| Compound | Case | Functional | Remark | Desorption energy of the etch product [eV] |
|---|---|---|---|---|
| amorphous AlF3 | reaction Al(py)2* + 3 F* → Al vacancy + AlF3(py)2(g) (py = pyridine) at a top Al atom (originally bonded to 5 F), 1.39 nm² cell | r²SCAN+rVV10 | not checked against measurements; a state may be metastable; one site of one small amorphous model | 4.48 |